{"compound": "Rb₂VCl₃F", "space_group": "Immm", "method": "AM05", "remark": "not the ground state", "net spin moment [μB per atom]": 0.43}
{"compound": "TlCuBiCl₆", "space_group": "C2", "method": "GAM", "net spin moment [μB per atom]": 0.11}
{"compound": "Ce2GeCl2", "space_group": "P-3m1", "method": "r²SCAN+D3(BJ)", "remark": "doubtful: the cell isn't fully relaxed", "net spin moment [μB per atom]": 0.40}
{"compound": "Zr₄Fe₂As₃", "space_group": "Amm2", "method": "HSE06", "net spin moment [μB per atom]": 0.58}
{"compound": "Ir8Co", "space_group": "I4/mmm", "system": "(100) surface, 4.0 Å film", "method": "HSE06", "net spin moment [μB per atom]": 0.27}
{"compound": "MoCo5Pt6", "space_group": "Immm", "method": "PBEsol", "net spin moment [μB per atom]": 0.75}
{"compound": "YNiF₅", "space_group": "C2/c", "system": "(100) facet, t_film = 8.1 Å", "method": "LDA+U", "remark": "not the ground state", "net spin moment [μB per atom]": 0.29}
{"compound": "TaCo₂Ni", "system": "(100)-oriented slab, ~9 Å thick, outermost Co replaced by Ru", "method": "HSE06", "net spin moment [μB per atom]": 0.64}
{"compound": "Ca2MnO4", "space_group": "Pbam", "system": "(010) surface, 13.9 Å film", "method": "HSE06", "net spin moment [μB per atom]": 0.43}
{"compound": "Rh₄MnNiSe₁₂", "space_group": "P1̄", "method": "PBEsol", "net spin moment [μB per atom]": 0.05}
{"compound": "ordered Mn₂Co₄AlSn₀.₅Si₀.₅", "space_group": "C2/m", "method": "SOGGA", "net spin moment [μB per atom]": 1.13}
{"compound": "Pt₅Ni₄", "system": "(001)-oriented slab, ~8 Å slab cut parallel to {210} of the cubic parent structure, with Ir occupying the outermost Ni sites", "method": "HSE06", "net spin moment [μB per atom]": 0.64}
{"compound": "Pd4NiPt4", "space_group": "I4/mmm", "method": "HSE06", "net spin moment [μB per atom]": 0.54}
{"compound": "SrCuNiF₆", "space_group": "C2", "method": "r2SCAN", "net spin moment [μB per atom]": 0.33}
{"compound": "Sc3CoRh2Pt6", "space_group": "C2/m", "method": "HSE06", "net spin moment [μB per atom]": 0.28}
{"compound": "GdYPd₆In", "space_group": "P3m1", "method": "HSE06", "net spin moment [μB per atom]": 0.80}
{"compound": "LaIr2O6", "space_group": "P-31m", "method": "r2SCAN", "net spin moment [μB per atom]": 0.33}
{"compound": "Ti₄Fe₂As₃", "space_group": "Amm2", "method": "PBEsol", "net spin moment [μB per atom]": 0.23}
{"compound": "HfNi₈", "space_group": "I4/mmm", "method": "vdW-DF-C09", "net spin moment [μB per atom]": 0.19}
{"compound": "Ti2FeIr2PdZnGa", "space_group": "I212121", "method": "HISS", "net spin moment [μB per atom]": 0.23}
{"compound": "Hf₂Co₄Ga₃", "space_group": "C2/m", "method": "WC", "net spin moment [μB per atom]": 0.16}
{"compound": "MnFe₅Ni₆", "space_group": "C2/m", "system": "(100) facet, t_film = 18.2 Å", "method": "GAM", "net spin moment [μB per atom]": 1.80}
{"compound": "TiCrN", "space_group": "P4/nmm", "system": "(100) facet, t_film = 7.3 Å", "method": "PBEsol", "remark": "doubtful", "net spin moment [μB per atom]": 0.19}
{"compound": "LiMnF₄", "space_group": "P2₁/c", "system": "(010) facet, t_film = 4.6 Å", "method": "HSE06", "net spin moment [μB per atom]": 0.67}
{"compound": "CrNi₅", "space_group": "P4/mmm", "system": "(101) facet, t_film = 9.5 Å", "method": "PBEsol", "remark": "doubtful: the cells may be in different spin or electronic states, so their differences needn't come from the stated change", "net spin moment [μB per atom]": 0.39}
{"compound": "Mn4AlSnC2", "space_group": "P-6m2", "system": "(11-20) surface, 5.9 Å film", "method": "HISS", "remark": "not the ground state", "net spin moment [μB per atom]": 1.58}
{"compound": "NpPd2Si2", "space_group": "I4/mmm", "system": "(100) surface, 6.0 Å film", "method": "PBEsol", "remark": "not the ground state", "net spin moment [μB per atom]": 0.84}
{"compound": "La₃Mn₂N₅", "space_group": "Immm", "system": "(010) facet, t_film = 7.5 Å", "method": "PBEsol", "remark": "not the ground state", "net spin moment [μB per atom]": 0.46}
{"compound": "Co₅PdCu₂O₂", "space_group": "I4/mmm", "method": "PBEsol", "net spin moment [μB per atom]": 0.67}
{"compound": "HfFe6Sn6", "space_group": "P6/mmm", "system": "(10-11) surface, 8.1 Å film", "method": "PBEsol", "remark": "not the ground state", "net spin moment [μB per atom]": 1.01}
{"compound": "Ba2DySbO6", "space_group": "Fm-3m", "method": "r²SCAN+SOC", "net spin moment [μB per atom]": 0.50}
{"compound": "manganese(II) carbonate", "space_group": "P2/c", "method": "MS-B86bl", "remark": "not the ground state", "net spin moment [μB per atom]": 1.00}